Compound & Space group & System & Functional & Remark & Result \\
\hline
Cd$_{2}$Zn$_{3}$S$_{4}$Se & Cm & - & DFT-PBE & - & hole effective mass (harmonic mean over directions) 0.338 mₑ; mixing energy relative to Cd$_{5}$S$_{4}$Se and Zn$_{5}$S$_{4}$Se in the Imm2 structure 9.400 meV/atom \\
Al$_{2}$GaInSb$_{4}$ & Cm & - & PBE+D3 & - & hole effective mass (harmonic mean over directions) 0.097 mₑ \\
Li4BaN2 & I41/amd & - & DFT-PBE & - & hole effective mass (harmonic mean over directions) 2.104 mₑ; arithmetic mean of the Voigt and Reuss shear moduli 20.10 GPa; VRH Young's modulus 53.31 GPa; elastic stiffness c11 115.0 GPa; elastic stiffness c12 9.56 GPa \\
Bi$_{2}$Te$_{3}$ & R$\bar{3}$m & sheet, 2-layer stack & r2SCAN+rVV10 & - & hole effective mass (harmonic mean over directions) 3.167 mₑ \\
BiNbLi$_{2}$O$_{6}$ & R$\bar{3}$ & - & DFT-PBEsol & - & hole effective mass (harmonic mean over directions) 2.114 mₑ; arithmetic mean of the Voigt and Reuss shear moduli 77.20 GPa; VRH Young's modulus 192.7 GPa; elastic stiffness c11 227.9 GPa; elastic stiffness c12 56.38 GPa \\
ZrHf$_{3}$O$_{8}$ & P2$_{1}$ & - & DFT-PBE & - & hole effective mass (harmonic mean over directions) 3.043 mₑ \\
Al2SeS & P63mc & sheet, 1 layer & PBEsol+D3(BJ) & doubtful & hole effective mass (harmonic mean over directions) 2.767 mₑ \\
rhombohedral BiI$_{3}$ & - & sheet, 2-layer stack & revTPSS & - & hole effective mass (harmonic mean over directions) 3.295 mₑ \\